MgRh$_2$ in No. 194
functional: DFT-HSE06
remark: doubtful: it includes the strain energy of another functional's geometry
energy of formation: -0.39 eV/atom

Zn$_3$CdO$_8$ in No. 148
functional: DFT-PBEsol
energy of formation: -0.75 eV/atom